[HSE06] interstitial H₂ molecule in a-GaZnO with Ga:Zn = 1:1 (remark: a learned potential made the glass; not checked against measurements): standard deviation across sites adjoining voids of the lowest barrier height ΔE‡ for one-step conversion of H₂ to M–H plus hydroxyl (net charge 0) = 0.36 eV, SD of the minimum one-step H₂ hopping barrier across sites bordering voids (charge state 0) = 0.43 eV
[DD-PBE0] an interstitial H2 molecule in amorphous In-Ga-Zn oxide (In:Ga:Zn = 3:1:1) (remark: a learned potential made the glass; not checked against measurements): standard deviation across sites adjoining voids of the lowest barrier height ΔE‡ for one-step conversion of H₂ to M–H plus hydroxyl (net charge 0) = 0.20 eV, SD of the minimum one-step H₂ hopping barrier across sites bordering voids (charge state 0) = 0.56 eV
[HSE06] single H₂ molecule in an interstitial position in amorphous InGaZnO₄ cooled from the melt at 3 K/ps (remark: a learned potential made the glass; not checked against measurements): standard deviation across sites adjoining voids of the lowest barrier height ΔE‡ for one-step conversion of H₂ to M–H plus hydroxyl (net charge 0) = 0.25 eV, SD of the minimum one-step H₂ hopping barrier across sites bordering voids (charge state 0) = 0.38 eV
[r²SCAN] an interstitial H2 molecule in amorphous In-Ga-Zn oxide (In:Ga:Zn = 1:2:1) (remark: a learned potential made the glass; not checked against measurements): standard deviation across sites adjoining voids of the lowest barrier height ΔE‡ for one-step conversion of H₂ to M–H plus hydroxyl (net charge 0) = 0.21 eV, SD of the minimum one-step H₂ hopping barrier across sites bordering voids (charge state 0) = 0.44 eV
[DD-PBE0] interstitial H₂ in an amorphous In–Ga–Zn oxide with atomic ratio In:Ga:Zn = 4:1:1 (remark: a learned potential made the glass; not checked against measurements): standard deviation across sites adjoining voids of the lowest barrier height ΔE‡ for one-step conversion of H₂ to M–H plus hydroxyl (net charge 0) = 0.21 eV, SD of the minimum one-step H₂ hopping barrier across sites bordering voids (charge state 0) = 0.59 eV
[HSE06] interstitial H₂ molecule in a-InZnO with In:Zn = 1:2 (remark: a learned potential made the glass; not checked against measurements): standard deviation across sites adjoining voids of the lowest barrier height ΔE‡ for one-step conversion of H₂ to M–H plus hydroxyl (net charge 0) = 0.09 eV, SD of the minimum one-step H₂ hopping barrier across sites bordering voids (charge state 0) = 0.25 eV
[r²SCAN] an interstitial H2 molecule in amorphous In-Ga oxide (In:Ga = 3:1) (remark: a learned potential made the glass; not checked against measurements): standard deviation across sites adjoining voids of the lowest barrier height ΔE‡ for one-step conversion of H₂ to M–H plus hydroxyl (net charge 0) = 0.16 eV, SD of the minimum one-step H₂ hopping barrier across sites bordering voids (charge state 0) = 0.69 eV
[HISS] an interstitial H2 molecule in amorphous In-Ga-Zn oxide (In:Ga:Zn = 10:1:1) (remark: a learned potential made the glass; not checked against measurements): standard deviation across sites adjoining voids of the lowest barrier height ΔE‡ for one-step conversion of H₂ to M–H plus hydroxyl (net charge 0) = 0.24 eV, SD of the minimum one-step H₂ hopping barrier across sites bordering voids (charge state 0) = 0.22 eV